mitrofanovite Pt3Te4 (R-3m), (10-11) surface, 3.4 Å film; PBEsol; electronic density of states near the Fermi level (within about 0.2 eV) 0.308 states/eV per atom